Computed values

- Mn3Li2SbO8 (C2/m): r2SCAN+U hull distance 29 meV/atom, crystal density 4.63 g cm⁻³, formation energy with SOC -2.017 eV per atom
- ThB4 (P4/mbm): DFT-r2SCAN interband part of Im ε(ω) at a photon energy of 0.5 eV 36, interband part of Im ε(ω) at a photon energy of 0.75 eV 16, interband part of Im ε(ω) at a photon energy of 1 eV 15, interband part of Im ε(ω) at a photon energy of 1.25 eV 14, interband part of Im ε(ω) at a photon energy of 1.5 eV 14, interband part of Im ε(ω) at a photon energy of 2 eV 13
- Ag2CuBr4 (I-42m): r2SCAN+rVV10 electron band mass 9.80 m0
- AgLi2Rb3F9 (P-3m1): DFT-r2SCAN unscreened plasma frequency 0.56 eV, square root of the mean-square Fermi velocity 0.67 ×10⁵ m/s, ρ_0 × λ 112 ×10⁻¹⁶ Ω m², lowest Drude plasma frequency 0.26 eV, max. plasma freq. 0.67 eV, ρλ along the most favorable axis 82.2 ×10⁻¹⁶ Ω m²
- pharmacolite (CaHAsO4·2H2O): r2SCAN+rVV10 elastic modulus c44 16.9 GPa, elastic modulus c55 26.0 GPa, elastic modulus c66 9.0 GPa, elastic modulus c15 -2.4 GPa, elastic modulus c25 -2.7 GPa, elastic modulus c35 -5.8 GPa
- Au3PtY4 (Pmm2): DFT-r2SCAN width of the hyperbolic region 0.00 eV, ⟨ε_2^inter⟩ (800–2500 nm) 40
- Eu5SiO4Cl6 (C2/c): DFT-r2SCAN electron band mass 0.45 m0
- MnTl2Br3F (Immm): r2SCAN+U+rVV10 shifted to the HSE06 gap direct absorption edge (α = 1 μm⁻¹) 3.17 eV, calculated optical absorption onset relative to E_g 0.40 eV, direct absorption edge (α = 10 μm⁻¹) 4.20 eV, linear absorption coefficient (direct transitions, 589 nm) 0.00 per μm, maximum theoretical PV efficiency for a 0.5-micrometer-thick absorber (direct absorption only) 2.7 %
- Hg2NaRbBr6 (R-3): r2SCAN+rVV10 4p orbital population per Rb atom (occupied states) 6.0, occupied Rb 4p band center relative to the valence band maximum -9.42 eV, 5d orbital population per Hg atom (occupied states) 10, occupied Hg 5d band center relative to the valence band maximum -5.36 eV, 4p orbital population per Br atom (occupied states) 5.6, occupied Br 4p band center relative to the valence band maximum -1.30 eV
- Ga2Na2Te3Se (C2): r2SCAN+rVV10 electron band mass 0.25 m0
- Cu2Mg7Y3 (R-3m): DFT-r2SCAN formation energy from the elements -0.1 eV per atom
- NaI3O8 (P-4): DFT-r2SCAN in-plane electron effective mass m*_ab 1.7 m0, electron effective mass along [001] 1.2 m0
- Cd2TlLiBr6 (C2/c): r2SCAN+rVV10 mean Bader charge on lithium atoms 0.90 e, mean Bader charge on thallium atoms 0.70 e, mean Bader charge on cadmium atoms 1.05 e, mean Bader charge on bromine atoms -0.62 e
- RhNiSc2 (P4/mmm): DFT-r2SCAN compression modulus 132 GPa
- Y2MgHfO6 (R3): DFT-r2SCAN in-plane electron effective mass m*_ab 0.83 m0, electron effective mass along [001] 0.57 m0
- AuSrLiS2 (P2/c): DFT-r2SCAN VB1–VB2 splitting 0.23 eV
- RuAlSrO6 (P312), Ru-99 Moessbauer spectrometry: DFT-r2SCAN δ_IS (Ru, rel. to Ru metal) 0.56 mm/s, eQV_zz(Ru) -1.18 mm/s, electric field gradient V_zz at Ru -15.2 ×10²¹ V/m², Ru quadrupolar asymmetry parameter η_Q 0.00
- Y5Ca3 (P4/mmm): DFT-r2SCAN mean Bader charge on calcium atoms 0.50 e
- Y6GeTe5 (C2/m): r2SCAN+rVV10 elastic modulus c11 110 GPa, elastic modulus c12 36.4 GPa, elastic modulus c13 49.7 GPa, elastic modulus c22 109 GPa, elastic modulus c23 50.3 GPa, elastic modulus c33 95.0 GPa
- RhRu3Y2Si4 (P-4m2): DFT-r2SCAN 4d orbital population per Y atom (occupied states) 2.0, E_F-referenced center of mass of the occupied Y 4d partial DOS -2.79 eV, 4d orbital population per Ru atom (occupied states) 7.5, E_F-referenced center of mass of the occupied Ru 4d partial DOS -2.57 eV, 4d orbital population per Rh atom (occupied states) 8.4, E_F-referenced center of mass of the occupied Rh 4d partial DOS -3.31 eV
- AlNi4Zr5 (P4/m): DFT-r2SCAN unscreened plasma frequency 2.65 eV, square root of the mean-square Fermi velocity 2.73 ×10⁵ m/s, ρ_0 × λ 20.6 ×10⁻¹⁶ Ω m², lowest Drude plasma frequency 2.23 eV, max. plasma freq. 3.32 eV, ρλ along the most favorable axis 14.0 ×10⁻¹⁶ Ω m²
- Al3Mg4 (C2/m): DFT-r2SCAN 3p orbital population per Al atom (occupied states) 2.9, E_F-referenced center of mass of the occupied Al 3p partial DOS -3.07 eV
- InAg (Pmmn): DFT-r2SCAN mean atomic volume 21 Å3/atom
- Al4Th8H11 (P-42m): DFT-r2SCAN real part ε_1 of the complex permittivity for 633 nm light -5.8, imaginary dielectric function ε_2(633 nm) 22
- CdF4 (C2/m): r2SCAN+rVV10 hull distance 79 meV/atom, E_coh 2.45 eV per atom, crystal density 4.77 g cm⁻³
- BaSrCaZn (P4mm): DFT-r2SCAN crystal density 3.38 g cm⁻³
- Sn2Al4Ac3 (C2/m): DFT-r2SCAN 6d orbital population per Ac atom (occupied states) 2.2, E_F-referenced center of mass of the occupied Ac 6d partial DOS -2.01 eV, 5f orbital population per Ac atom (occupied states) 0.3, E_F-referenced center of mass of the occupied Ac 5f partial DOS -3.03 eV, 3p orbital population per Al atom (occupied states) 2.2, E_F-referenced center of mass of the occupied Al 3p partial DOS -2.77 eV
- ZnAlCrS4 (Imma): DFT-r2SCAN largest spin magnetic moment in an atom-centered sphere 2.75 Bohr magnetons, energy change from the most favourable altermagnetic order to the most favourable competing order -25 meV per magnetic atom
- Ca5P8 (C2/m): DFT-r2SCAN electron effective mass along the b axis 0.37 m0, electron effective mass at 6° from the normal to the bc plane 0.42 m0, electron effective mass in a direction tilted 6 degrees from the c axis 2.9 m0
- GaY2Si (P2_1/m): DFT-r2SCAN formation energy from the elements -0.9 eV per atom
- Rh2RuHfB (P4/mmm): DFT-r2SCAN volume-normalized absorption cross section of a small nanosphere in water (400–700 nm) 7.2 μm²/μm³, volume-normalized absorption cross section of a small nanosphere in water (700–1350 nm) 3.8 μm²/μm³
- Au2Sr3P4 (C2/m): DFT-r2SCAN 5d orbital population per Au atom (occupied states) 9.6, E_F-referenced center of mass of the occupied Au 5d partial DOS -6.01 eV, 3p orbital population per P atom (occupied states) 4.1, E_F-referenced center of mass of the occupied P 3p partial DOS -4.18 eV